{"compound": "(110)-oriented Bi₄Sc₅Se surface", "space_group": "I4/mmm", "system": "11.7 Å thick film", "method": "vdW-DF2", "DOS within ~0.2 eV of E_F [states/eV per atom]": 0.326}
{"compound": "Bi₂In₃Sr₂", "space_group": "C2/m", "method": "TM", "DOS within ~0.2 eV of E_F [states/eV per atom]": 0.468}
{"compound": "GeNb₅", "space_group": "Cmmm", "method": "vdW-DF3-opt1", "DOS within ~0.2 eV of E_F [states/eV per atom]": 0.851}
{"compound": "(100)-oriented RhSi₂Y₂ surface", "space_group": "P4/mbm", "system": "13.0 Å thick film", "method": "DFT-PBEsol", "DOS within ~0.2 eV of E_F [states/eV per atom]": 0.686}
{"compound": "(0001)-oriented AlMg₂Pd surface", "space_group": "P6₃/mmc", "system": "12.9 Å thick film", "method": "DFT (r2SCAN)", "remark": "doubtful", "DOS within ~0.2 eV of E_F [states/eV per atom]": 0.328}
{"compound": "Ag₂Cu", "space_group": "Fmmm", "method": "BEEF-vdW", "DOS within ~0.2 eV of E_F [states/eV per atom]": 0.265}
{"compound": "Fr3Bi", "space_group": "Fm-3m", "method": "DFT-PBEsol", "remark": "doubtful", "DOS within ~0.2 eV of E_F [states/eV per atom]": 0.312}
{"compound": "Al₄HfIr₅", "space_group": "P4/mmm", "method": "DFT-PBEsol", "DOS within ~0.2 eV of E_F [states/eV per atom]": 0.212, "isotropic shear modulus μ (Hill approximation) [GPa]": 124.1, "polycrystalline Young's modulus (Hill) [GPa]": 318.3, "elastic constant C11 [GPa]": 427.8, "elastic constant C12 [GPa]": 135.6, "elastic constant C13 [GPa]": 165.1}
{"compound": "(110)-oriented Al₅Rh₄Ti surface", "space_group": "P4/mmm", "system": "4.2 Å thick film", "method": "r²SCAN+SOC", "DOS within ~0.2 eV of E_F [states/eV per atom]": 0.671}
{"compound": "ScAu8Ag2", "system": "(100) film, about 14 Å thick (on the ordered crystal's own axes)", "method": "DFT-PBEsol", "remark": "doubtful", "DOS within ~0.2 eV of E_F [states/eV per atom]": 0.297}
{"compound": "(112̄0)-oriented La₄N₂O surface", "space_group": "R3̄m", "system": "3.6 Å thick film", "method": "hybrid DFT (HSE06)", "DOS within ~0.2 eV of E_F [states/eV per atom]": 0.905}
{"compound": "(112̄0)-oriented AgCu₂Ni surface", "space_group": "R3m", "system": "7.9 Å thick film", "method": "HISS", "DOS within ~0.2 eV of E_F [states/eV per atom]": 0.242, "spin polarisation in the vicinity of the Fermi level [%]": 2.08, "maximum site-projected spin moment [μB]": 0.994}
{"compound": "(100)-oriented Ca₂Cu₂Ga surface", "space_group": "Immm", "system": "8.5 Å thick film", "method": "DFT (r2SCAN)", "remark": "doubtful", "DOS within ~0.2 eV of E_F [states/eV per atom]": 0.441}
{"compound": "(112̄0)-oriented HfNbTa surface", "space_group": "P3m1", "system": "11.7 Å thick film", "method": "DFT-PBEsol", "DOS within ~0.2 eV of E_F [states/eV per atom]": 1.425}
{"compound": "Mg3PdIn", "system": "(001) film, about 9 Å thick (on the ordered crystal's own axes)", "method": "hybrid DFT (HSE06)", "remark": "doubtful", "DOS within ~0.2 eV of E_F [states/eV per atom]": 0.380}
{"compound": "(101̄0)-oriented Au₅Ta surface", "space_group": "P6̄2m", "system": "12.8 Å thick film", "method": "DFT-PBEsol", "DOS within ~0.2 eV of E_F [states/eV per atom]": 0.587}
{"compound": "Hf6N5", "space_group": "C2/m", "system": "(110) surface, 9.1 Å film", "method": "hybrid DFT (HSE06)", "DOS within ~0.2 eV of E_F [states/eV per atom]": 0.322}
{"compound": "(010)-oriented CrNbTe₅ surface", "space_group": "P2₁/m", "system": "9.3 Å thick film", "method": "DFT (r2SCAN)", "DOS within ~0.2 eV of E_F [states/eV per atom]": 0.357, "spin polarisation in the vicinity of the Fermi level [%]": 61.66, "maximum site-projected spin moment [μB]": 3.421}
{"compound": "LaTaGe", "space_group": "P4/nmm", "system": "(100) surface, 6.1 Å film", "method": "hybrid DFT (HSE06)", "DOS within ~0.2 eV of E_F [states/eV per atom]": 0.864}
{"compound": "Ag₂HfZr", "space_group": "P4mm", "method": "hybrid DFT (HSE06)", "DOS within ~0.2 eV of E_F [states/eV per atom]": 0.456, "Fermi-surface average of v_F [10⁵ m/s]": 5.375}
{"compound": "(110)-oriented La₂ScZn surface", "space_group": "P4mm", "system": "7.5 Å thick film", "method": "DFT (LDA)", "DOS within ~0.2 eV of E_F [states/eV per atom]": 1.301}
{"compound": "(100)-oriented La₄OSn₂ surface", "space_group": "I4/mmm", "system": "12.1 Å thick film", "method": "rev-vdW-DF2", "DOS within ~0.2 eV of E_F [states/eV per atom]": 1.177}
{"compound": "(111)-oriented Cu₃Si surface", "space_group": "Pm3̄m", "system": "4.2 Å thick film", "method": "DFT (r2SCAN)", "DOS within ~0.2 eV of E_F [states/eV per atom]": 0.436}
{"compound": "Au₂MgSc", "space_group": "P6₃/mmc", "method": "DFT-PBEsol", "DOS within ~0.2 eV of E_F [states/eV per atom]": 0.636, "isotropic shear modulus μ (Hill approximation) [GPa]": 36.07, "polycrystalline Young's modulus (Hill) [GPa]": 97.23, "elastic constant C11 [GPa]": 162.2, "elastic constant C12 [GPa]": 74.45, "elastic constant C13 [GPa]": 71.01}
{"compound": "Mg8PdAu2", "space_group": "Immm", "system": "(001) surface, 18.7 Å film", "method": "hybrid DFT (HSE06)", "DOS within ~0.2 eV of E_F [states/eV per atom]": 0.345}
{"compound": "RuTi₅", "space_group": "P4/mmm", "method": "MS1", "DOS within ~0.2 eV of E_F [states/eV per atom]": 1.288}
{"compound": "Mg2LaInSi", "space_group": "I4mm", "system": "(100) surface, 8.8 Å film", "method": "mBEEF", "DOS within ~0.2 eV of E_F [states/eV per atom]": 0.706}
{"compound": "(100)-oriented AsPt₃Y surface", "space_group": "I4mm", "system": "8.0 Å thick film", "method": "DFT (r2SCAN)", "DOS within ~0.2 eV of E_F [states/eV per atom]": 0.613}
{"compound": "(110)-oriented Mg₂NiY surface", "space_group": "Cmcm", "system": "11.1 Å thick film", "method": "DFT (LDA)", "DOS within ~0.2 eV of E_F [states/eV per atom]": 0.749}
{"compound": "Ge₂La₂Sc", "space_group": "P4/mbm", "method": "DFT (r2SCAN)", "DOS within ~0.2 eV of E_F [states/eV per atom]": 0.763}
{"compound": "(100)-oriented Ag₅Cu₃ surface", "space_group": "I4mm", "system": "3.9 Å thick film", "method": "DFT (r2SCAN)", "remark": "doubtful", "DOS within ~0.2 eV of E_F [states/eV per atom]": 0.263}
{"compound": "AgIn₅", "system": "thin (110)-oriented layer, approx. thickness 9 Å, Ga instead of the outermost In", "method": "vdW-DF2", "DOS within ~0.2 eV of E_F [states/eV per atom]": 0.409}